Formula  Case  Theory  Binding energy of the two layers [J/m²]
zinc metastannate (ZnSnO3)  freestanding sheet, two monolayers in the same orientation, oxygen above oxygen  r2SCAN+D3(BJ)  0.231
boron monoselenide (BSe)  freestanding sheet, 2L, θ = 180°, Se atop B  rVV10  0.345